Computed values

crystal & space group & case & method & remark & ionization energy [eV] & measured \\
\hline
VBa2S4(10-1) & P21/m & - & r2SCAN+rVV10 & - & 2.95 & - \\
Tl2SnTe3 & Pnma & (010) surface & r2SCAN & - & 4.26 & - \\
SrZnPF & P4/nmm & (102) surface & r2SCAN & - & 3.65 & - \\
NiMgO2(110) & P4/mmm & - & r2SCAN+U & - & 5.09 & - \\
MoO3(010) & Pbcn & - & PBEsol & - & 7.60 & MoO3 (Pnma): ionisation energy 9.5 eV \\
YLi5S4(001) & P2/m & - & r2SCAN & - & 4.63 & - \\
SnSb4O12 & Pbcn & (100) surface & r2SCAN & - & 8.39 & - \\
VTe & P4/nmm & (001) surface & r2SCAN+rVV10 & - & 4.97 & - \\
NdNbO4 & C2/c & (010) surface & r2SCAN & 4f levels left out & 7.36 & - \\
BeHgS2(102) & I-42d & - & r2SCAN & - & 6.32 & - \\
InNaP2Se6(0001) & P-31c & - & r2SCAN & - & 6.23 & - \\
As2S5(100) & P21/c & - & r2SCAN & - & 6.18 & - \\